Calculated properties

crystal	symmetry	theory	remark	theoretical bandgap energy [eV]
monoclinic ZrPtSi3	No. 10	DFT (r2SCAN)	-	0.00
orthorhombic TlYSiS4	No. 19	r2SCAN+rVV10	-	2.97
Ca(SH)I	P63mc	r2SCAN+rVV10	-	4.06
trigonal CsErMnBr6	No. 149	hybrid DFT (HSE06)	4f levels left out	4.91
monoclinic Sr(O2)Br2	No. 12	hybrid DFT (HSE06)	-	4.68
CoVAsO6	P-31c	r2SCAN+U	-	1.43
triclinic NiMo6Se8	No. 1	DFT (r2SCAN)	-	0.00
monoclinic C14H12N6O6Zn	No. 14	r2SCAN+rVV10	-	2.37